{"compound": "fluorinated ZnO(10-10) surface of wurtzite, 11.9 F per nm²", "system": "surface F atom (bonded to Si of the adsorbate; 0.1 Å above the adsorbate-free surface's top heavy atom) beside reacted SiH2Cl2 (split into ClFH2Si (with F from the slab, with no bond to the surface) and Cl (on Zn)), 0.75 nm⁻² coverage", "method": "r2SCAN on r2SCAN+rVV10 geometries", "remark": "the surface is metastable, as it has a lower form; other products may be lower", "ground-state partial charge on F from Bader analysis [e]": -0.86, "final-state Bader charge of F, including the core-hole charge [e]": -0.06}
{"compound": "amorphous InGaZnO4 of low density (4.75 g/cm³)", "system": "Zn atom (bonded to 3 O and 1 H; to 4 O without the defect; 1.90 Å from the defect) at an O vacancy holding two H (charge 0; as two H on metals; the missing O was bonded to 1 In and 3 Zn; nearest metals Zn at 1.8 Å, In at 1.9 Å, Zn at 2.0 Å, Zn at 3.2 Å and Zn at 3.2 Å)", "method": "r2SCAN", "remark": "not checked against measurements; a learned potential made the glass; includes a lasting rearrangement of the glass; with the core hole its sign may differ", "initial-state Zn 1s core-level binding energy shift relative to the Zn average in the defect-free film [eV]": 0.82, "defect-induced initial-state shift in the Zn 1s binding energy of the same atom [eV]": 0.96}